Simulation summary

HfNbC2 (space group P4/mmm, No. 123), under biaxial strain of +1.6% in the (100) plane by GGA-PBEsol -> DOS near E_F (about ±0.2 eV) 0.307 states/eV per atom, average electron speed at the Fermi level 6.940 10⁵ m/s, strain energy E_s 11.11 meV atom⁻¹, average in-plane stress (tensile positive) 9.388 GPa
BiCoO2S (space group P4mm, No. 99) by r2SCAN+rVV10 (remark: doubtful) -> DOS near E_F (about ±0.2 eV) 0.356 states/eV per atom
TiPt3Si4 (space group Pm, No. 6), under biaxial strain of -1.5% in the (001) plane by r²SCAN (remark: doubtful: the average over energy may be far from the value at the Fermi level itself, and can even change the other way) -> DOS near E_F (about ±0.2 eV) 0.514 states/eV per atom
NiHf2 (space group Fm-3m, No. 225) by r²SCAN -> DOS near E_F (about ±0.2 eV) 1.477 states/eV per atom
Fe3NiB4 (space group Pm), +2.4% biaxial strain in the (010) plane, other dimensions held by GGA-PBE -> DOS near E_F (about ±0.2 eV) 0.624 states/eV per atom, spin polarization ratio near the Fermi energy -47.16 %, maximum local spin moment 1.179 μ_B, strain energy E_s 16.14 meV atom⁻¹, average in-plane stress (tensile positive) 13.22 GPa
TiMg (space group R-3m, No. 166) by GGA-PBEsol -> DOS near E_F (about ±0.2 eV) 0.763 states/eV per atom
Ag (space group Fm-3m, No. 225) by r²SCAN -> DOS near E_F (about ±0.2 eV) 0.258 states/eV per atom, average electron speed at the Fermi level 14.68 10⁵ m/s, G_Hill 29.77 GPa, polycrystalline Young's modulus (Hill) 81.58 GPa, C11 125.7 GPa, C12 94.04 GPa; vs measured: shear modulus 29 GPa (polycrystal, cast block, average over directions, torsion), Young's modulus 76 GPa (fcc, 293 K), C11 123 GPa, C12 97.3 GPa (0 K, adiabatic)
Ta3Nb2N5 (space group Amm2), -1% biaxial strain in the (001) plane by GGA-PBEsol -> DOS near E_F (about ±0.2 eV) 0.067 states/eV per atom, strain energy E_s 5.402 meV atom⁻¹, average in-plane stress (tensile positive) -8.160 GPa
Si2CSn (space group R3m, No. 160), P = 4 GPa by rev-vdW-DF2 -> DOS near E_F (about ±0.2 eV) 0.262 states/eV per atom, average electron speed at the Fermi level 9.887 10⁵ m/s
Ge2Ga2Te5 (space group P-3m1, No. 164), lattice fixed to that of Ge2Sc2Te5 by rev-vdW-DF2 (remark: doubtful) -> DOS near E_F (about ±0.2 eV) 0.371 states/eV per atom
HfLu (space group P-6m2, No. 187) by rSCAN -> DOS near E_F (about ±0.2 eV) 1.141 states/eV per atom, average electron speed at the Fermi level 3.073 10⁵ m/s
TaC (space group P63/mmc, No. 194) by GGA-PBE -> DOS near E_F (about ±0.2 eV) 0.413 states/eV per atom, average electron speed at the Fermi level 6.444 10⁵ m/s
Ni2ZnTi (space group Fm-3m) by DFT-LDA -> DOS near E_F (about ±0.2 eV) 0.754 states/eV per atom, average electron speed at the Fermi level 3.486 10⁵ m/s, G_Hill 57.61 GPa, polycrystalline Young's modulus (Hill) 157.5 GPa, C11 227.2 GPa, C12 182.4 GPa
Heusler NiCo2Ge (space group Fm-3m, No. 225) by SCAN -> DOS near E_F (about ±0.2 eV) 0.727 states/eV per atom, average electron speed at the Fermi level 3.320 10⁵ m/s, spin polarization ratio near the Fermi energy -51.95 %, maximum local spin moment 1.387 μ_B
Li2ScTaTe4 (space group P2/m, No. 10) by GGA-PBEsol -> DOS near E_F (about ±0.2 eV) 0.497 states/eV per atom
VWSe4, atomically thin sheet by r2SCAN+rVV10 -> DOS near E_F (about ±0.2 eV) 0.333 states/eV per atom, spin polarization ratio near the Fermi energy -28.84 %, maximum local spin moment 0.949 μ_B
Hf2Ni2GeSi3 (space group Pm, No. 6) by r²SCAN -> DOS near E_F (about ±0.2 eV) 0.507 states/eV per atom
PtNi3Si4 (space group Pm, No. 6), under biaxial strain of -1.5% in the (001) plane by DFT-LDA -> DOS near E_F (about ±0.2 eV) 0.289 states/eV per atom
Cd3HgSe4 (space group R-3m, No. 166) by WC (remark: doubtful) -> DOS near E_F (about ±0.2 eV) 0.380 states/eV per atom
AgBPb (space group P63/mmc, No. 194) by GGA-PBE -> DOS near E_F (about ±0.2 eV) 0.215 states/eV per atom
NdZn2Si2 (space group I4/mmm, No. 139), P = 4 GPa by GGA-PBEsol -> DOS near E_F (about ±0.2 eV) 1.438 states/eV per atom, spin polarization ratio near the Fermi energy 69.42 %, maximum local spin moment 3.089 μ_B
Au3Ag3Sn2 (space group Pmm2, No. 25) by DFT-LDA (remark: doubtful) -> DOS near E_F (about ±0.2 eV) 0.301 states/eV per atom
Ti2Nb3N5 (space group R-3m, No. 166), under biaxial strain of +0.5% in the (11-20) plane by GGA-PBE -> DOS near E_F (about ±0.2 eV) 0.463 states/eV per atom, strain energy E_s 0.873 meV atom⁻¹, average in-plane stress (tensile positive) 2.636 GPa
WReO6 (space group P4/mmm, No. 123), +3.6% shear deformation between [001] and [100] by rev-vdW-DF2 -> DOS near E_F (about ±0.2 eV) 0.163 states/eV per atom, strain energy E_s 3.760 meV atom⁻¹, shear stress τ 2.492 GPa
Cr3AlB4 (space group Pmmm, No. 47) by DFT-LDA -> DOS near E_F (about ±0.2 eV) 0.484 states/eV per atom
Zr2SiGe (space group Pmmm, No. 47) by GGA-PBEsol -> DOS near E_F (about ±0.2 eV) 0.418 states/eV per atom, average electron speed at the Fermi level 4.099 10⁵ m/s
antiperovskite La3InN (space group Pm-3m, No. 221), P = 1 GPa by DFT-LDA -> DOS near E_F (about ±0.2 eV) 0.466 states/eV per atom
AuNi3 (space group Pm-3m) by WC -> DOS near E_F (about ±0.2 eV) 1.671 states/eV per atom, average electron speed at the Fermi level 2.212 10⁵ m/s, spin polarization ratio near the Fermi energy -77.22 %, maximum local spin moment 0.557 μ_B
TaWMoN3 (space group R3) by r²SCAN (remark: doubtful: the average over energy may be far from the value at the Fermi level itself, and can even change the other way) -> DOS near E_F (about ±0.2 eV) 0.475 states/eV per atom
Al3Au (space group Pm-3m, No. 221) by r²SCAN -> DOS near E_F (about ±0.2 eV) 0.346 states/eV per atom, average electron speed at the Fermi level 12.88 10⁵ m/s
VNbSe4 (space group P-6m2, No. 187) by rSCAN -> DOS near E_F (about ±0.2 eV) 0.454 states/eV per atom, spin polarization ratio near the Fermi energy 9.92 %, maximum local spin moment 1.074 μ_B
CuZn3O4 (space group P3m1, No. 156), lattice fixed to that of CdZn3O4 by GGA-PBE -> DOS near E_F (about ±0.2 eV) 0.458 states/eV per atom, spin polarization ratio near the Fermi energy -45.77 %, maximum local spin moment 0.330 μ_B